Calculated properties

[hybrid DFT (HSE06)] monoclinic HfO2 (space group P2_1/c), Ba-W pair (Ba_Hf–W_Hf), charge -2, spin 1, about C1 symmetry, nucleus: Hf with 7 O at 1.93 to 2.48 Å, 3.53 Å from the atom with the most spin (remark: hardly checked against measurements for such a metal; the isotropic part lacks core polarization): ¹⁷⁷Hf Fermi contact hyperfine interaction = 5.90 MHz, ¹⁷⁷Hf anisotropic hyperfine parameter b (A∥ = a + 2b) = 0.45 MHz
[DD-PBE0 on HSE06 geometries] ordered Hf0.5Zr0.5O2 (space group Pc), La-Sc pair (La_Hf–Sc_Hf), polar orthorhombic phase, Hf and Zr in alternate (001) planes, charge -1, spin 1/2, about C1 symmetry, nucleus: Hf with 7 O at 2.05 to 2.20 Å, 3.12 Å from the atom with the most spin (remark: this charge is never the stable one; the isotropic part lacks core polarization): ¹⁷⁷Hf Fermi contact hyperfine interaction = -8.08 MHz, ¹⁷⁷Hf anisotropic hyperfine parameter b (A∥ = a + 2b) = -0.25 MHz
[PBEsol on HSE06 geometries] hexagonal La2O3 (space group P-3m1), Hf-N pair (Hf_La–N_O), charge +1, spin 1/2, on the O site with 6 La at a mean 2.73 Å, about C1 symmetry, nucleus: Hf with 5 O at 2.04 to 2.19 Å and 1 N at 2.32 Å, part of the defect, 2.32 Å from the atom with the most spin (remark: this charge is never the stable one; the isotropic part lacks core polarization): ¹⁷⁷Hf Fermi contact hyperfine interaction = -16.7 MHz, ¹⁷⁷Hf anisotropic hyperfine parameter b (A∥ = a + 2b) = 0.60 MHz
[DD-PBE0 on HSE06 geometries] beta-Ga2O3, Hf-vacancy pair (Hf_Ga–Vac_Ga), charge 0, spin 1, on the Ga site with 4 O at a mean 1.84 Å and the Ga site with 4 O at a mean 1.84 Å, about C2h symmetry, nucleus: Hf with 6 O at 2.06 Å, part of the defect, 3.68 Å from the atom with the most spin (remark: the isotropic part lacks core polarization): ¹⁷⁷Hf Fermi contact hyperfine interaction = -0.46 MHz, ¹⁷⁷Hf anisotropic hyperfine parameter b (A∥ = a + 2b) = 0.06 MHz